Formula, System, Theory, Remark, Result
aqueous equilibrium [SbCl(OH)2] + Cl⁻ + H⁺ ⇌ [SbCl2(OH)(H2O)], -, ωB97M-V/C-PCM//B3LYP-D4 with no outer waters and a literature proton hydration energy, "not checked against measurements, and ωB97M-V/SMD's mean absolute error on binding constants is 8.1 log units", log K at 25 °C 2.4
4H-silicon carbide, "Co-on-C substitution (CoC), 4H structure, cobalt relaxes away from the quasi-cubic carbon site to resemble an interstitial next to a vacancy, net charge -1, ignoring scattering by free carriers, mean over all directions", HSE06 (partly with r²SCAN force constants) + T-matrix and Boltzmann transport, "the same calculation in r2SCAN missed its lab check on dopants that give free carriers; the defect's scattering is probably a little low; rough, as it's largely extrapolated to long waves; from a small supercell, whose images affect the defect strongly", phononic thermal conductivity at room temperature with 1 × 10²¹ defects per cubic centimetre 56.6 W/(m K)
"amorphous multicomponent oxide with In, Ga and Zn cations in a mole ratio of 2:1:2", "O atom (bonded to 1 In and 3 Zn; 3.31 Å from the defect) at an O vacancy (charge +2; the missing O was bonded to 3 In; nearest metals In at 2.2 Å, In at 2.9 Å, In at 3.0 Å, Zn at 3.1 Å and Ga at 3.6 Å)", LAK on r²SCAN geometries, such values missed their lab check; a learned potential made the glass, oxygen-17 quadrupolar coupling C_Q -4.03 MHz
Zr atom inserted into amorphous Ta₄N₅, "relaxed from the largest voids, site-averaged", PBEsol on r²SCAN geometries, the same calculation in r2SCAN missed its lab check; a learned potential made the glass; other atoms move most in some hops; the glass settled further at some sites; some hops end in hardly any well; single hops understate the barrier to diffusion, "lowest hopping barrier (single jump) 1.96 eV; transition-state solution energy for the easiest hop, relative to bulk zirconium 0.20 eV"
C₂H₂(ads) → CHC(ads) + H(ads) on the Ru(101̄5) surface, -, RPBE//rev-vdW-DF2, -, forward activation barrier from the adsorbed reactant 0.15 eV; E_TS relative to the gas-phase reactant -2.30 eV
amorphous InGaZnO₄ with a low mass density of 5.53 g cm⁻³, "O atom (bonded to 1 In, 1 Ga and 1 Zn; 2.71 Å from the defect) at an O vacancy (charge 0; the missing O was bonded to 3 In and 1 Ga; nearest metals In at 1.7 Å, Ga at 1.8 Å, In at 2.4 Å, In at 2.6 Å and Zn at 3.3 Å)", LAK on r²SCAN geometries, such values missed their lab check; a learned potential made the glass, oxygen-17 quadrupolar coupling C_Q 4.59 MHz
Si₃N₄ (amorphous), "reaction Si-N + HF → Si-F + H-N of one molecule with one Si-N bond, for one 1.66 Å Si–N bond chosen for its low-energy transition state, attacked Si coordinated by 4 N, leaving N by 3 Si, Si–N–Si angles 113° and 121° to that bond", rev-vdW-DF2 on r²SCAN+rVV10 geometries, "barely checked against measurements; a learned potential made the glass; probably about 0.2 eV too low, to judge by coupled cluster on molecules; the attacked bond doesn't fully break", transition-state energy relative to the gas-phase molecule and pristine glass -0.23 eV; E_a (from the molecule's lowest state next to the bond) 0.28 eV
gas-phase ligand exchange Ir(acac)(CO)2 + Al(CH3)3 → Ir(CH3)(CO)2 + Al(acac)(CH3)2, acac: acetylacetonate, PW6B95-D3(BJ)//ωB97X-D3(BJ), not checked against measurements, Δ_rH(298 K) -29.2 kJ mol⁻¹
amorphous TiO2 with 4.1 OH per nm², "reaction O-H* + Ru(PhEt)(Et-chd) → O-Ru(Et-chd)(PhEt·H)* (Ru(PhEt)(Et-chd) = (1-ethyl-1,4-cyclohexadiene)(ethylbenzene)ruthenium), 1.46 nm² cell, gas at 10 Pa", transition-state theory on r²SCAN+rVV10, this method missed its lab check on sticking probabilities; a higher saddle may lie on the way; a lower path may exist; crowded by its periodic images; one patch of a glass that a learned potential made; the saddle covers only part of the step; with estimated vibrations, log10 of the prefactor of the reaction from the adsorbed state in s⁻¹ at 250 °C 11.9; log10 of the forward rate constant from the adsorbed state (s⁻¹) at 250 °C -0.7
formation of Sc(SiH₂Cl)Cl₂ from ScCl₃ and SiH₂ via gas-phase insertion, -, ωB97X-D3(BJ), the bond is only partly broken in the product, interatomic distance of the former Sc–Cl bond in the product 2.47 Å; Mayer bond order of the broken Sc-Cl bond in the product 0.55; Sc-Si distance in the product (new bond) 2.62 Å; Mayer bond order of the new Sc-Si bond in the product 0.74; Si-Cl distance in the product (new bond) 2.26 Å; Mayer bond order of the new Si-Cl bond in the product 0.71
"bare silicon (001) wafer surface, 2×1 reconstructed", "reaction GeCl2(g) → GeCl2* (addition to dangling bonds; the Ge atom bridges the two sites) at the two atoms of one dimer (bare Ge and bare Ge), A = 2.36 nm² per surface cell", r²SCAN+rVV10, -, "minimum length of the two newly formed Ge-Ge bonds in the product state 2.45 Å; d(Ge–Ge) in the product, longer of two new bonds 2.45 Å"
"amorphous multicomponent oxide with In, Ga and Zn cations in a mole ratio of 1:2:1", "Zn atom (neighbours O at 1.90, 1.96, 2.07 and 2.34 Å; nearest metal Ga at 3.04 Å; 2.32 Å from the defect) at an O vacancy (charge +1; the missing O was bonded to 1 In, 2 Ga and 1 Zn; nearest metals Ga at 1.8 Å, Zn at 2.3 Å, Ga at 2.4 Å, In at 2.5 Å and Ga at 3.6 Å)", LAK on r²SCAN geometries, not checked against measurements; a learned potential made the glass; the isotropic part lacks core polarization; this form is never the stable one in HSE06, isotropic HFCC of ⁶⁷Zn 17.3 MHz; ⁶⁷Zn HFC tensor principal value of least magnitude 14.4 MHz; zinc-67 principal hyperfine parameter A of intermediate magnitude 15.1 MHz; principal value of A(⁶⁷Zn) with the largest magnitude 22.2 MHz
P21/c monoclinic phase of HfO₂ with Ba dopants at 3.12% of cation sites and charge-neutralizing O vacancies at 1.56% of sites, "ε_xx = ε_yy = -2% referred to the polar phase's (001) plane, this phase's own lowest-energy orientation, one SQS realization, Hf₃₁BaO₆₃", LDA, not checked against measurements, "min(a_pc, b_pc, c_pc) 4.879 Å; b_pc (a_pc ≤ b_pc ≤ c_pc) 5.098 Å; largest pseudocubic lattice parameter 5.298 Å"
(111) surface of iridium with 25% of its fcc hollows occupied by oxygen in a 2×2 superstructure, "C atom (in C10H28N5Ta; bonded to 3 H and N; one of 9 alike) of reacted Ta(NMe2)5 (split into C10H28N5Ta (on Ir and O) and 2 × H (on Ir)), θ = 0.98 nm⁻²", r²SCAN ΔSCF on r²SCAN+rVV10 geometries, "its lab check passed, but had no case like this; other products may be lower", "C 1s BE (vs. E_F, one-point calibration to experiment) 285.56 eV"
gaseous GaMe(iPr), name: isopropyl(methyl)gallium, ωB97M-V//ωB97X-D3(BJ), not checked against measurements, IE_v 6.76 eV; adiabatic ionization energy (AIE) 5.76 eV; EA (vertical) 0.62 eV; adiabatic electron affinity (EA_a) 1.06 eV; VDE (anion) 1.34 eV
gaseous MoOClBr, name: bromochlorooxomolybdenum, ωB97X-D3(BJ), -, Mo–O distance 1.638 Å; Mo–Cl distance 2.268 Å; Mo–Br distance 2.409 Å; bromine–molybdenum–chlorine angle 120 degrees; bromine–molybdenum–oxygen angle 119 degrees; chlorine–molybdenum–oxygen angle 121 degrees